Simulation summary

Mo(110) with half a monolayer of O adsorbed at three-fold hollows in a (2×1) pattern, surface Mo atom (bonded to O and 10 Mo, and to O of the adsorbate; 1.1 Å below the adsorbate-free surface's top heavy atom; one of 3 alike) beside reacted RuO4 (split into O3Ru (on Mo) and O (on Mo)), coverage = 0.89/nm2
functional: r2SCAN on r2SCAN+rVV10 geometries
remark: other products may be lower
Bader charge on Mo in the ground state: 0.71 e
Q_Bader of Mo (final state, incl. core-hole charge): 0.25 e
spread of the Mo 3d5/2 initial-state shifts across like atoms (highest minus lowest): 0.14 eV